DFT results

Mg2Cd in I4/mmm
functional: DFT-r2SCAN
energy width of the hyperbolic regime: 0.00 eV
metric chroma (C*): 0.00
lightness L*: 96
a* (CIE 1976 L*a*b*): 0.00
b* color value (+ yellow, − blue): 0.00
smallest principal plasma frequency ħω_p: 8.21 eV

HfOs2 in P63/mmc
functional: DFT-r2SCAN
energy width of the hyperbolic regime: 0.00 eV
metric chroma (C*): 2
lightness L*: 82
a* (CIE 1976 L*a*b*): 1
b* color value (+ yellow, − blue): 2
smallest principal plasma frequency ħω_p: 2.60 eV

Li2AgSn2 in I41/amd
functional: DFT-r2SCAN
energy width of the hyperbolic regime: 0.00 eV
metric chroma (C*): 3
lightness L*: 88
a* (CIE 1976 L*a*b*): 0.00
b* color value (+ yellow, − blue): 3
smallest principal plasma frequency ħω_p: 5.57 eV

ScCo in Pm-3m
functional: DFT-r2SCAN
energy width of the hyperbolic regime: 0.00 eV
metric chroma (C*): 2
lightness L*: 75
a* (CIE 1976 L*a*b*): -2
b* color value (+ yellow, − blue): 0.00
smallest principal plasma frequency ħω_p: 3.26 eV

Ge2TlY2 in #127
functional: DFT-r2SCAN
energy width of the hyperbolic regime: 0.00 eV
metric chroma (C*): 4
lightness L*: 78
a* (CIE 1976 L*a*b*): 0.00
b* color value (+ yellow, − blue): 4
smallest principal plasma frequency ħω_p: 3.40 eV

antiperovskite PPt3Sr
functional: DFT-r2SCAN
energy width of the hyperbolic regime: 0.00 eV
metric chroma (C*): 4
lightness L*: 79
a* (CIE 1976 L*a*b*): -3
b* color value (+ yellow, − blue): 2
smallest principal plasma frequency ħω_p: 3.46 eV

ordered Ba0.25Sr0.75 in #221, wavelength: 633, thickness: 10
functional: DFT-r2SCAN
energy width of the hyperbolic regime: 0.00 eV

In3LiPd4 in #229
functional: DFT-r2SCAN
energy width of the hyperbolic regime: 0.00 eV
metric chroma (C*): 21
lightness L*: 77
a* (CIE 1976 L*a*b*): 16
b* color value (+ yellow, − blue): 14
smallest principal plasma frequency ħω_p: 6.91 eV

CaMg2Pd in #63
functional: DFT-r2SCAN
energy width of the hyperbolic regime: 0.00 eV
metric chroma (C*): 13
lightness L*: 88
a* (CIE 1976 L*a*b*): -1
b* color value (+ yellow, − blue): 13
smallest principal plasma frequency ħω_p: 4.64 eV

CuGaMg in #62
functional: r2SCAN+rVV10
energy width of the hyperbolic regime: 0.00 eV
metric chroma (C*): 2
lightness L*: 85
a* (CIE 1976 L*a*b*): 2
b* color value (+ yellow, − blue): 0.00
smallest principal plasma frequency ħω_p: 5.24 eV

Al3Ca2Si4 in #36
functional: DFT-r2SCAN
energy width of the hyperbolic regime: 0.00 eV
metric chroma (C*): 1
lightness L*: 84
a* (CIE 1976 L*a*b*): -1
b* color value (+ yellow, − blue): 1
smallest principal plasma frequency ħω_p: 2.54 eV

BaP2Rh2 in #139
functional: DFT-r2SCAN
energy width of the hyperbolic regime: 0.00 eV
metric chroma (C*): 2
lightness L*: 66
a* (CIE 1976 L*a*b*): 2
b* color value (+ yellow, − blue): 1
smallest principal plasma frequency ħω_p: 3.66 eV

BaMg2Al2 in I4/mmm
functional: DFT-r2SCAN
energy width of the hyperbolic regime: 0.00 eV
metric chroma (C*): 6
lightness L*: 78
a* (CIE 1976 L*a*b*): 5
b* color value (+ yellow, − blue): 3
smallest principal plasma frequency ħω_p: 4.11 eV

PtSiTh in #109
functional: DFT-r2SCAN
energy width of the hyperbolic regime: 0.00 eV
metric chroma (C*): 1
lightness L*: 71
a* (CIE 1976 L*a*b*): -1
b* color value (+ yellow, − blue): 0.00
smallest principal plasma frequency ħω_p: 2.10 eV

ordered Cs0.5Rb0.5Sn2 in #216
functional: DFT-r2SCAN
energy width of the hyperbolic regime: 0.00 eV
metric chroma (C*): 8
lightness L*: 91
a* (CIE 1976 L*a*b*): 2
b* color value (+ yellow, − blue): 8
smallest principal plasma frequency ħω_p: 6.23 eV

shandite-type Ni3Pb2Se2 in R-3m
functional: r2SCAN+rVV10
energy width of the hyperbolic regime: 0.00 eV
metric chroma (C*): 1
lightness L*: 76
a* (CIE 1976 L*a*b*): -1
b* color value (+ yellow, − blue): 0.00
smallest principal plasma frequency ħω_p: 2.18 eV

LuPd2Zn in #225
functional: DFT-r2SCAN
energy width of the hyperbolic regime: 0.00 eV
metric chroma (C*): 19
lightness L*: 78
a* (CIE 1976 L*a*b*): -1
b* color value (+ yellow, − blue): 19
smallest principal plasma frequency ħω_p: 7.14 eV

CdGe3Li2 in #122
functional: DFT-r2SCAN
energy width of the hyperbolic regime: 0.00 eV
metric chroma (C*): 4
lightness L*: 73
a* (CIE 1976 L*a*b*): 2
b* color value (+ yellow, − blue): -4
flat-surface absorptance averaged over the solar spectrum: 52 %

LiMg2Ga in P63/mmc
functional: DFT-r2SCAN
energy width of the hyperbolic regime: 0.00 eV
metric chroma (C*): 2
lightness L*: 85
a* (CIE 1976 L*a*b*): 2
b* color value (+ yellow, − blue): -1
smallest principal plasma frequency ħω_p: 3.66 eV

GaLiZn in #194
functional: DFT-r2SCAN
energy width of the hyperbolic regime: 0.00 eV
metric chroma (C*): 3
lightness L*: 84
a* (CIE 1976 L*a*b*): 2
b* color value (+ yellow, − blue): -2
smallest principal plasma frequency ħω_p: 6.43 eV

PtCdSb in F-43m
functional: DFT-r2SCAN
energy width of the hyperbolic regime: 0.00 eV
metric chroma (C*): 9
lightness L*: 70
a* (CIE 1976 L*a*b*): 1
b* color value (+ yellow, − blue): -9
smallest principal plasma frequency ħω_p: 6.14 eV

titanium tin carbide MAX phase
functional: DFT-r2SCAN
energy width of the hyperbolic regime: 0.00 eV
metric chroma (C*): 2
lightness L*: 75
a* (CIE 1976 L*a*b*): -2
b* color value (+ yellow, − blue): 0.00
smallest principal plasma frequency ħω_p: 3.27 eV

AuTi2V in #131
functional: r2SCAN+rVV10
energy width of the hyperbolic regime: 0.00 eV
metric chroma (C*): 8
lightness L*: 82
a* (CIE 1976 L*a*b*): 1
b* color value (+ yellow, − blue): 8
smallest principal plasma frequency ħω_p: 1.78 eV

ordered PtGa1.5Al0.5 in #224
functional: r2SCAN+rVV10
energy width of the hyperbolic regime: 0.00 eV
smallest principal plasma frequency ħω_p: 8.03 eV